Calculated properties

Q: What does DFT-r2SCAN give for Ta7Nb5 [Cmmm]?
A: The mass density is 13.30 g/cm^3, the energy relative to competing phases is 5 meV atom⁻¹, the E_coh is 7.28 eV atom⁻¹ and the electronic density of states at the Fermi level N(E_F) is 1.33 per eV per atom.

Task: estimate the DFT-r2SCAN result for Ca2Ir2O7 [Imma].
Answer: mass density 7.20 g/cm^3, energy relative to competing phases -32 meV atom⁻¹, E_coh 5.30 eV atom⁻¹ and electronic density of states at the Fermi level N(E_F) 0.37 per eV per atom

Q: What does DFT-r2SCAN give for Sc9Al3N2 [P-3m1]?
A: The mass density is 3.29 g/cm^3, the energy relative to competing phases is 35 meV atom⁻¹, the E_coh is 4.95 eV atom⁻¹ and the electronic density of states at the Fermi level N(E_F) is 0.76 per eV per atom.

Task: estimate the DFT-r2SCAN result for SnGeTe2 [R3m] (no spin).
Answer: mass density 6.08 g/cm^3 and E_coh 3.05 eV atom⁻¹

Q: What does revTPSS give for HoNi2Al5 [Immm]?
A: The mass density is 5.45 g/cm^3 and the electronic density of states at the Fermi level N(E_F) is 0.30 per eV per atom.

Q: What does DFT-PBEsol give for Ti2CSb [P63/mmc]?
A: The mass density is 6.55 g/cm^3, the energy relative to competing phases is -10 meV atom⁻¹ and the electronic density of states at the Fermi level N(E_F) is 0.65 per eV per atom.

Q: What does DFT-r2SCAN give for Tl2SnSe4 [P21/c]?
A: The mass density is 5.91 g/cm^3, the energy relative to competing phases is 40 meV atom⁻¹ and the E_coh is 2.88 eV atom⁻¹.

Q: What does DFT-PBEsol give for orthorhombic In2W3O12?
A: The mass density is 5.02 g/cm^3 and the energy relative to competing phases is 34 meV atom⁻¹.

Task: estimate the DFT-r2SCAN result for HfGa26As27 [F-43m].
Answer: mass density 5.37 g/cm^3, energy relative to competing phases 47 meV atom⁻¹, E_coh 3.35 eV atom⁻¹ and electronic density of states at the Fermi level N(E_F) 0.11 per eV per atom

Q: What does r2SCAN+rVV10 give for Ba2PdGa [R3m]?
A: The mass density is 4.92 g/cm^3, the energy relative to competing phases is 7 meV atom⁻¹, the E_coh is 3.52 eV atom⁻¹ and the electronic density of states at the Fermi level N(E_F) is 0.73 per eV per atom.

Q: What does r2SCAN+rVV10 give for TbZrSb [I4/mmm]?
A: The mass density is 8.19 g/cm^3, the energy relative to competing phases is -24 meV atom⁻¹ and the electronic density of states at the Fermi level N(E_F) is 0.94 per eV per atom.

Q: What does r2SCAN+U give for GaTi7F24 [P-1]?
A: The mass density is 3.32 g/cm^3 and the energy relative to competing phases is 1 meV atom⁻¹.